- ScZr$_2$InN (space group P4/mmm, no. 123), neutral O in an interstitial position, 30-site supercell, all Δμ = 0 relative to the elemental phases: r2SCAN formation energy -4.13 eV
- ZrAg5 (space group P4/mmm), Cu substituting for Ag (site 3 of 3), 1 in 20: r2SCAN+rVV10 density of states within about 0.4 eV of the Fermi energy 0.473 states/eV per atom
- B2 cobalt monoaluminide (space group Pm-3m, no. 221), Hf incorporated on the Al sublattice, 12.5% Hf doping: PBEsol+SOC (remark: doubtful) net spin magnetisation per cell 1.067 μ_B
- SiGe (space group Pnnm, no. 58), (010) slab, 11.8 Å film with H-terminated surfaces: HSE06 calculated minimum vertical band gap 1.704 eV, excess energy per unit surface area vs. the bulk and free H$_2$ molecules 0.187 J/m2
- Mg2SbAsSe6 (space group R3): LDA (remark: doubtful: it includes the strain energy of another functional's geometry) alloy formation enthalpy from the R-3 parent compounds MgSbSe$_3$ and MgAsSe$_3$ 2.466 meV per atom
- Sr$_2$Ir$_3$CuGe$_4$ (space group C222, no. 21), Al incorporated on the Ge sublattice (site 1 of 3), sublattice concentration 1/12: AM05 (remark: doubtful: it includes the strain energy of another functional's geometry) ΔE$_{sub}$ -0.27 eV
- HfCrAl$_6$ (space group P4/mmm, no. 123): MS-PBEl density of states within about 0.4 eV of the Fermi energy 0.341 states/eV per atom, spin polarization near the Fermi level -23.79 %, largest on-site spin moment 2.731 μ_B
- TaNb$_4$Ti$_2$C$_7$ (space group R-3m, no. 166): PBEsol density of states within about 0.4 eV of the Fermi energy 0.320 states/eV per atom, arithmetic mean of the Voigt and Reuss shear moduli 208.1 GPa, polycrystalline Young's modulus (Hill) 509.1 GPa, elastic stiffness constant C$_{11}$ 572.3 GPa, elastic stiffness constant C$_{12}$ 163.8 GPa, elastic stiffness constant C$_{13}$ 186.6 GPa
- Ca$_4$AuSnN$_2$ (space group Amm2, no. 38): PBEsol (remark: without LO-TO splitting) ω$_{max}$(Γ) 465 1/cm
- Hf$_2$SnS$_5$Te (space group P3m1, no. 156): HISS density of states within about 0.4 eV of the Fermi energy 0.082 states/eV per atom
- InAl2BP4 (space group R3m), Ga substituting for Al (site 1 of 2), 1 in 8: r2SCAN calculated widest DOS gap near the Fermi level E$_F$ 0.337 eV, calculated gap between the highest occupied and lowest unoccupied levels 0.337 eV
- K$_4$OBr$_2$ (space group I4/mmm, no. 139): WC formation energy per atom -1.53 eV per atom